Calculated properties

Q: What does r²SCAN+rVV10 give for H2 adsorbed on a full inhibitor layer of trimethoxy(propyl)silane (bound by Si(nPr)(OMe)3 → SiC5H13O2* + CH2O* + ½ H2; 2.0 per nm²) on pristine W(110) (1.48 nm² cell) (remark: the reference surface relaxed to a lower form)?
A: The Δμ_z of the cell on adsorption, with z along the outward normal and positive meaning positive end outward is 0.00 e Å, the ΔWF upon adsorption is 0.00 eV, the zero-point vibrational energy correction to E_ads is 0.03 eV and the entropy change on adsorption (harmonic approximation, 250 °C, 1 bar) is -50 J/(mol K).

Q: What does r²SCAN+rVV10 give for dicarbonyl(cyclopentadienyl)(ethyl)ruthenium adsorbed on bare C54-TiSi2(001) (1.57 nm² cell) (remark: includes a rearrangement of the surface; the adsorbed molecule has a nearly broken bond; the slab has a lower form)?
A: The Δμ_z of the cell on adsorption, with z along the outward normal and positive meaning positive end outward is 0.26 e Å, the ΔWF upon adsorption is -0.31 eV, the zero-point vibrational energy correction to E_ads is -0.03 eV and the entropy change on adsorption (harmonic approximation, 250 °C, 1 bar) is -276 J/(mol K).

Q: What does r²SCAN+rVV10 give for 1,2-ethanedithiol adsorbed on SiOCH, modeled as methylated amorphous SiO2 with 2.8 Si-CH3 and 1.4 OH per nm² (1.45 nm² cell) (remark: one patch of a glass that a learned potential made; the slab may have a lower form)?
A: The Δμ_z of the cell on adsorption, with z along the outward normal and positive meaning positive end outward is -0.11 e Å, the zero-point vibrational energy correction to E_ads is 0.03 eV and the entropy change on adsorption (harmonic approximation, 250 °C, 1 bar) is -157 J/(mol K).

Q: What does r²SCAN+rVV10 give for 1,3-diisopropylimidazol-2-ylidene adsorbed on pristine Mo(110) (1.12 nm² cell)?
A: The Δμ_z of the cell on adsorption, with z along the outward normal and positive meaning positive end outward is 0.94 e Å, the ΔWF upon adsorption is -1.55 eV, the zero-point vibrational energy correction to E_ads is -0.09 eV and the entropy change on adsorption (harmonic approximation, 250 °C, 1 bar) is -218 J/(mol K).

Q: What does r²SCAN+rVV10 give for methoxo(methyl)bis(methylcyclopentadienyl)hafnium adsorbed on bare a-Al2O3 (1.11 nm² cell) (remark: one patch of a glass that a learned potential made; the adsorbed molecule has a nearly broken bond)?
A: The Δμ_z of the cell on adsorption, with z along the outward normal and positive meaning positive end outward is 0.56 e Å, the zero-point vibrational energy correction to E_ads is 0.10 eV and the entropy change on adsorption (harmonic approximation, 250 °C, 1 bar) is -249 J/(mol K).

Q: What does r²SCAN+rVV10 give for butanal adsorbed on a-WO3 with 4.1 OH/nm² (W native oxide model) (1.46 nm² cell) (remark: one patch of a glass that a learned potential made)?
A: The Δμ_z of the cell on adsorption, with z along the outward normal and positive meaning positive end outward is 0.48 e Å, the zero-point vibrational energy correction to E_ads is 0.06 eV and the entropy change on adsorption (harmonic approximation, 250 °C, 1 bar) is -174 J/(mol K).

Q: What does r²SCAN+rVV10 give for H2O adsorbed on a full inhibitor layer of trichloro(propyl)silane (bound by Si(nPr)Cl3 + H* → SiC3H7Cl2* + HCl; 2.6 per nm²) on amorphous Si3N4 with 4.3 NH2 and 4.3 NH per nm² (1.16 nm² cell) (remark: one patch of a glass that a learned potential made; the slab has a lower form)?
A: The Δμ_z of the cell on adsorption, with z along the outward normal and positive meaning positive end outward is -0.15 e Å, the zero-point vibrational energy correction to E_ads is 0.07 eV and the entropy change on adsorption (harmonic approximation, 250 °C, 1 bar) is -124 J/(mol K).

Q: What does r²SCAN+rVV10 give for tetrakis(dimethylamido)hafnium adsorbed on pristine Ru(0001) (1.01 nm² cell) (remark: crowded by its periodic images)?
A: The Δμ_z of the cell on adsorption, with z along the outward normal and positive meaning positive end outward is 1.05 e Å, the ΔWF upon adsorption is -1.93 eV, the zero-point vibrational energy correction to E_ads is 0.03 eV and the entropy change on adsorption (harmonic approximation, 250 °C, 1 bar) is -302 J/(mol K).

Task: estimate the r²SCAN+rVV10 result for aniline adsorbed on (2×1)-reconstructed Si0.5Ge0.5(100) with each dimer atom capped by one H (1.22 nm² cell) (remark: one random arrangement of the alloy).
Answer: Δμ_z of the cell on adsorption, with z along the outward normal and positive meaning positive end outward 0.03 e Å, zero-point vibrational energy correction to E_ads 0.02 eV and entropy change on adsorption (harmonic approximation, 250 °C, 1 bar) -153 J/(mol K)

Task: estimate the r²SCAN+rVV10 result for (1-ethyl-1,4-cyclohexadiene)(ethylbenzene)ruthenium adsorbed on amorphous HfO2 with 6.7 OH per nm² (1.19 nm² cell) (remark: crowded by its periodic images; one patch of a glass that a learned potential made).
Answer: Δμ_z of the cell on adsorption, with z along the outward normal and positive meaning positive end outward -0.08 e Å, zero-point vibrational energy correction to E_ads 0.04 eV and entropy change on adsorption (harmonic approximation, 250 °C, 1 bar) -210 J/(mol K)

Task: estimate the r²SCAN+rVV10 result for aniline adsorbed on clean (100)-oriented TiN surface (1.16 nm² cell).
Answer: Δμ_z of the cell on adsorption, with z along the outward normal and positive meaning positive end outward 0.28 e Å, ΔWF upon adsorption -0.45 eV, zero-point vibrational energy correction to E_ads 0.04 eV and entropy change on adsorption (harmonic approximation, 250 °C, 1 bar) -182 J/(mol K)

Task: estimate the r²SCAN+rVV10 result for acetylacetone (enol) adsorbed on OH-terminated disordered RuO2 layer on Ru(0001) at 3.8 OH/nm², modelling native ruthenium oxide (1.57 nm² cell) (remark: one patch of a glass that a learned potential made).
Answer: Δμ_z of the cell on adsorption, with z along the outward normal and positive meaning positive end outward 0.73 e Å, ΔWF upon adsorption -0.83 eV, zero-point vibrational energy correction to E_ads 0.07 eV and entropy change on adsorption (harmonic approximation, 250 °C, 1 bar) -205 J/(mol K)

Task: estimate the r²SCAN+rVV10 result for pyridine adsorbed on amorphous MoO3 with 4.1 OH per nm² (a model of molybdenum's native oxide) (1.46 nm² cell) (remark: one patch of a glass that a learned potential made).
Answer: Δμ_z of the cell on adsorption, with z along the outward normal and positive meaning positive end outward 0.74 e Å, zero-point vibrational energy correction to E_ads 0.08 eV and entropy change on adsorption (harmonic approximation, 250 °C, 1 bar) -177 J/(mol K)

Q: What does r²SCAN+rVV10 give for SiH4 adsorbed on Si(100)-(2×1), with one Cl on each dimer atom (1.18 nm² cell)?
A: The Δμ_z of the cell on adsorption, with z along the outward normal and positive meaning positive end outward is 0.00 e Å, the zero-point vibrational energy correction to E_ads is 0.02 eV and the entropy change on adsorption (harmonic approximation, 250 °C, 1 bar) is -89 J/(mol K).

Task: estimate the r²SCAN+rVV10 result for butanethiol adsorbed on bare Rh(111) (0.99 nm² cell) (remark: r2SCAN+rVV10's magnetism here may be an artefact).
Answer: Δμ_z of the cell on adsorption, with z along the outward normal and positive meaning positive end outward 0.65 e Å, ΔWF upon adsorption -1.19 eV, zero-point vibrational energy correction to E_ads 0.01 eV and entropy change on adsorption (harmonic approximation, 250 °C, 1 bar) -189 J/(mol K)

Q: What does r²SCAN+rVV10 give for acetylacetone (enol) adsorbed on pristine Cu(111) (0.88 nm² cell)?
A: The Δμ_z of the cell on adsorption, with z along the outward normal and positive meaning positive end outward is 0.58 e Å, the ΔWF upon adsorption is -1.18 eV, the zero-point vibrational energy correction to E_ads is -0.01 eV and the entropy change on adsorption (harmonic approximation, 250 °C, 1 bar) is -159 J/(mol K).